Simulation summary

## YAuTe2 (C2/m)
rev-vdW-DF2 results
volume: 31.9 Å³ per atom